DFT results

compound  case  functional  remark  change in Griffith work of interfacial separation per solute atom (Rice-Wang, negative if embrittling), solute at the energetically preferred site on either fracture surface [eV]
Mn replacing Si at the Σ5 (210) symmetric tilt boundary about [001] in fluorite-structured NiSi$_2$  areal solute density 1/1.30 nm⁻²  DFT (PBEsol)  not checked against measurements; the cut leaves faces that lie above the crystal's plain ones  0.35